Simulation summary

| crystal | symmetry | system | theory | remark | result |
|---|---|---|---|---|---|
| NiAs-type molybdenum mononitride | P6$_{3}$/mmc, hexagonal | - | SCAN | - | D(E) averaged from about 0.2 eV below to about 0.2 eV above E$_{F}$ 0.834 states/eV per atom; mean Fermi speed 3.469 10⁵ m/s |
| Fe-Co-Pd-Ni compound FeCoPdNi | P4mm, tetragonal | - | LDA | - | D(E) averaged from about 0.2 eV below to about 0.2 eV above E$_{F}$ 1.051 states/eV per atom; spin polarisation of the electronic states near the Fermi level -65.27 %; maximum atom-resolved spin moment 2.677 Bohr magnetons |
| Ir-Co-Ni compound Ir$_{2}$Co$_{5}$Ni | C2/m, monoclinic | - | PBEsol | - | D(E) averaged from about 0.2 eV below to about 0.2 eV above E$_{F}$ 1.268 states/eV per atom; spin polarisation of the electronic states near the Fermi level -29.32 %; maximum atom-resolved spin moment 1.760 Bohr magnetons |
| Hf-Zr-Ga compound Hf$_{2}$Zr$_{3}$Ga | P$\bar{6}$m2, hexagonal | - | LDA | - | D(E) averaged from about 0.2 eV below to about 0.2 eV above E$_{F}$ 0.890 states/eV per atom |
| CoNi$_{2}$Si$_{6}$ (cobalt nickel silicide) | P$\bar{3}$m1, trigonal | - | LDA | - | D(E) averaged from about 0.2 eV below to about 0.2 eV above E$_{F}$ 0.199 states/eV per atom |
| Ni-Cu-Al compound Ni$_{3}$CuAl$_{4}$ | R$\bar{3}$m, rhombohedral | +2% equibiaxial strain in (0001) | rVV10 | - | D(E) averaged from about 0.2 eV below to about 0.2 eV above E$_{F}$ 0.355 states/eV per atom; E$_{strain}$ 9.472 meV atom⁻¹ |
| PtPdGe2 | Pmn21 | +2% uniaxial strain along [100] | LDA | - | D(E) averaged from about 0.2 eV below to about 0.2 eV above E$_{F}$ 0.296 states/eV per atom |
| Pb$_{2}$Si$_{2}$CGe$_{3}$ | Amm2, orthorhombic | lattice parameters set to Sn$_{2}$Si$_{2}$CGe$_{3}$ values | PBEsol | - | D(E) averaged from about 0.2 eV below to about 0.2 eV above E$_{F}$ 0.314 states/eV per atom |
| LaCoCuSi2 | I-4m2 | - | PBE | - | D(E) averaged from about 0.2 eV below to about 0.2 eV above E$_{F}$ 0.694 states/eV per atom; spin polarisation of the electronic states near the Fermi level -26.80 %; maximum atom-resolved spin moment 0.595 Bohr magnetons |
| Ti$_{2}$MoN$_{3}$ (titanium molybdenum nitride) | P$\bar{3}$m1, trigonal | pressure: 5 GPa | PBE | - | D(E) averaged from about 0.2 eV below to about 0.2 eV above E$_{F}$ 0.496 states/eV per atom |
| CdHgH2F2 | Cmmm | - | vdW-DF-C09 | - | D(E) averaged from about 0.2 eV below to about 0.2 eV above E$_{F}$ 0.164 states/eV per atom |
| SbVS$_{4}$ | P3m1, trigonal | - | PBE+D3(BJ) | - | D(E) averaged from about 0.2 eV below to about 0.2 eV above E$_{F}$ 0.518 states/eV per atom; spin polarisation of the electronic states near the Fermi level 44.02 %; maximum atom-resolved spin moment 1.159 Bohr magnetons |
| GdCoAgB2 | I-4m2 | - | PBEsol | - | D(E) averaged from about 0.2 eV below to about 0.2 eV above E$_{F}$ 0.725 states/eV per atom; spin polarisation of the electronic states near the Fermi level -5.69 %; maximum atom-resolved spin moment 6.817 Bohr magnetons |
| CoNi3Ge2Si2 | Pm | +2.25% biaxial strain in the (001) plane | PBEsol | - | D(E) averaged from about 0.2 eV below to about 0.2 eV above E$_{F}$ 0.305 states/eV per atom; E$_{strain}$ 10.56 meV atom⁻¹; avg. in-plane stress (+ = tension) 5.797 GPa |
| layered perovskite distrontium ruthenate | - | - | r²SCAN | - | D(E) averaged from about 0.2 eV below to about 0.2 eV above E$_{F}$ 0.200 states/eV per atom; spin polarisation of the electronic states near the Fermi level -88.16 %; maximum atom-resolved spin moment 1.441 Bohr magnetons |
| CuBiS3 | R-3c | at 6 GPa | PBE+D3 | doubtful | D(E) averaged from about 0.2 eV below to about 0.2 eV above E$_{F}$ 0.441 states/eV per atom |